DD-PBE0 on HSE06 geometries gives a Ge–Mn defect pair (Ge_Ga–Mn_Ga) in wurtzite GaN (charge +1, spin 2, about C1 symmetry, nucleus: Mn with 4 N at 1.92 to 2.08 Å, part of the defect and with the most spin) (remark: transition-metal guests' couplings missed their lab check; the orbital term is left out, and may be large) a ⁵⁵Mn Fermi contact parameter of -91.1 MHz and an A_aniso(⁵⁵Mn) (A∥ = A_iso + 2A_aniso) of -25.9 MHz.